Simulation summary

We ran DFT-r2SCAN on MgBeSi2As4 (space group I-4, No. 82) and found that its bulk modulus is 74 GPa.
We ran rVV10 on Ag2WTe4 (space group I-42m, No. 121) and found that its bulk modulus is 24 GPa.
When Y3NiAl4 (space group Im-3m) is calculated with PET-OMAD-S (machine-learned potential), the bulk modulus is 69 GPa.
When Co2FePb (space group Fm-3m) is calculated with DFT-PBEsol, the bulk modulus is 161 GPa.
We ran DFT-PBEsol on TiIr4Pt (space group F-43m) and found that its bulk modulus is 286 GPa.
We ran DFT (LDA) on Al3NP2 (space group Imm2, No. 44) and found that its bulk modulus is 115 GPa.
When Ba2PdCuSb2 (space group P-6m2, No. 187) is calculated with DFT-HSE06, the bulk modulus is 50 GPa.
We ran DFT-PBEsol on HfTaPdSb3 (space group I212121, No. 24) and found that its bulk modulus is 128 GPa.
When AuCoS2 (space group R-3m) is calculated with SevenNet-l3i5 (machine-learned potential), the bulk modulus is 91 GPa.
We ran DFT-HSE06 on MgYZn4 (space group P6/mmm) and found that its bulk modulus is 63 GPa.
When In3P2As (space group P-3m1, No. 164) is calculated with PET-MAD-S 1.6 (machine-learned potential), the bulk modulus is 72 GPa.
When LuH2Br (space group R-3m) is calculated with HSE06+D3(BJ), the bulk modulus is 47 GPa.
When Sc3PtGa5 (space group P-62m) is calculated with PET-OMat-S (machine-learned potential), the bulk modulus is 95 GPa.
We ran DFT-PBEsol on Hf3Ta3Sn2 (space group R32) and found that its bulk modulus is 140 GPa.
When Sr2Sc2O5 (space group C2/m) is calculated with DFT-PBEsol, the bulk modulus is 86 GPa.
We ran DFT-HSE06 on Mg2AgAlSe4 (space group I-42m, No. 121) and found that its bulk modulus is 53 GPa.